Q: What does RPBE//r2SCAN+rVV10 give for the reaction N(surface) + 3 HBr(g) → 3 Br(surface) + NH3(g) on rearranged form of bare β-Si3N4(0001), after replacing 4.0 N per nm² by 3 Br each (1.50 nm² cell) (remark: not checked against measurements; a rebuilt layer, which a real surface needn't reach; its edge-sharing tetrahedra may be unusually reactive)?
A: The mean reaction energy between zero coverage and this coverage is -1.84 eV and the coverage-averaged reaction energy, 2.7 nm⁻² → this coverage is 1.57 eV.

Task: estimate the r2SCAN+rVV10 result for the reaction 1/2 Cl2(g) → Cl(surface) on Cl/Si(111), coverage 15.6 Cl nm⁻², adsorbed on the clean 2×2 adatom/rest-atom reconstruction (1.53 nm² slab cell) (remark: this method missed its lab check on metals; a rebuilt layer, which a real surface needn't reach).
Answer: mean reaction energy between zero coverage and this coverage -2.05 eV and coverage-averaged reaction energy, 11.7 nm⁻² → this coverage -1.07 eV

Task: estimate the r2SCAN+rVV10 result for the reaction H(surface) + HCl(g) → Cl(surface) + H2(g) on 4H-SiC(0001)–H (one H per topmost Si) after Cl substitution at 1.0 sites per nm² (0.98 nm² slab cell) (remark: this method missed its lab check on metals; on the hexagonally stacked one of this polytype's two terraces).
Answer: mean reaction energy between zero coverage and this coverage -0.99 eV

Task: estimate the HSE06//r2SCAN+rVV10 result for the reaction H(surface) + 1/2 Cl2(g) → Cl(surface) + 1/2 H2(g) on Ge(110):H, one H on each top Ge atom, after substituting Cl for 6.6 H per nm² (1.36 nm² slab cell) (remark: r2SCAN+rVV10 missed its lab check on metals).
Answer: mean reaction energy between zero coverage and this coverage -1.32 eV

Task: estimate the rev-vdW-DF2//r2SCAN+rVV10 result for the reaction OH(surface) + 1/2 Cl2(g) → Cl(surface) + 1/2 O2(g) + 1/2 H2(g) on GaN(10-10), with one OH on each top Ga and one H on each top N, after replacing 6.1 OH per nm² by Cl (0.99 nm² cell) (remark: not checked against measurements).
Answer: mean reaction energy between zero coverage and this coverage 1.15 eV

Q: What does rev-vdW-DF2//r2SCAN+rVV10 give for the reaction 1/2 S2(g) → S(surface) on S-covered ZrN(100) at a coverage of 1.2 S atoms/nm², starting from the clean surface (0.84 nm² slab cell) (remark: not checked against measurements)?
A: The mean reaction energy between zero coverage and this coverage is -2.29 eV.